Calculated properties

[r²SCAN shifted to the HSE06 gap] AgScSnSe3 [Cmcm, No. 63]: index of refraction for a-polarized light (589 nm) = 4.34, refractive index for 589 nm light polarised parallel to the b-axis = 5.08, n (E ∥ c, λ = 589 nm) = 4.35
[r²SCAN+rVV10 shifted to the HSE06 gap] SrAl2Cl8 [I4_1/acd, No. 142]: index of refraction at 589 nm for light polarized perpendicular to the c-axis = 1.63, n (E ∥ c, λ = 589 nm) = 1.64
[r²SCAN+rVV10 shifted to the HSE06 gap] C6H12N2O3 [P-1, No. 2]: real part of the refractive index at 589 nm with the electric field 56° off the a axis = 1.56, real part of the refractive index at 589 nm with the electric field 37° off the a axis = 1.61, RI at 589 nm (40° from the c axis) = 1.69
[r²SCAN shifted to the HSE06 gap] KAmO4 [C2/c, No. 15]: refractive index for 589 nm light polarised parallel to the b-axis = 2.53, index of refraction at 589 nm approximately perpendicular to the bc-plane = 2.61, RI at 589 nm (3° from the c axis) = 3.16
[r²SCAN+rVV10 shifted to the HSE06 gap] RbCuCdS2 [Cmme, No. 67]: index of refraction for a-polarized light (589 nm) = 2.27, refractive index for 589 nm light polarised parallel to the b-axis = 2.24, n (E ∥ c, λ = 589 nm) = 2.26
[r²SCAN+U shifted to the HSE06 gap] Ba2FeAs2O6 [C2/m, No. 12]: n (E ∥ c, λ = 589 nm) = 1.90, index of refraction for a-polarized light (589 nm) = 1.98, refractive index for 589 nm light polarised parallel to the b-axis = 1.98
[r²SCAN shifted to the HSE06 gap] PbPaWO6 [P-31c, No. 163]: index of refraction at 589 nm for light polarized perpendicular to the c-axis = 3.40, n (E ∥ c, λ = 589 nm) = 2.09
[r²SCAN shifted to the HSE06 gap with spin–orbit coupling] Pb2CdO2IBr [Cm, No. 8]: RI at 589 nm (46° from the c axis) = 2.39, refractive index for 589 nm light polarised parallel to the b-axis = 2.50, real part of the refractive index at 589 nm with the electric field 13° off the a axis = 2.57
[r²SCAN shifted to the HSE06 gap] Ca2[B3O4(OH)4]Cl [P2_1/c, No. 14]: real part of the refractive index at 589 nm with the electric field 28° off the a axis = 1.64, refractive index for 589 nm light polarised parallel to the b-axis = 1.64, RI at 589 nm (24° from the c axis) = 1.67
[r²SCAN+rVV10 shifted to the HSE06 gap] TlAgOsCl6 [C2, No. 5]: RI at 589 nm (11° from the c axis) = 2.33, real part of the refractive index at 589 nm with the electric field 16° off the a axis = 2.61, refractive index for 589 nm light polarised parallel to the b-axis = 2.84
[r²SCAN shifted to the HSE06 gap with spin–orbit coupling] TlH2Br3 [C2/c]: refractive index n for 589 nm light polarised normal to (001) = 1.93, index of refraction for a-polarized light (589 nm) = 2.17, refractive index for 589 nm light polarised parallel to the b-axis = 2.24
[r²SCAN shifted to the HSE06 gap] Sr2TbPaO6 [P2_1/c, No. 14]: n(589 nm) nearly ⊥ ab = 1.91, refractive index for 589 nm light polarised parallel to the b-axis = 1.92, real part of the refractive index at 589 nm with the electric field 9° off the a axis = 1.93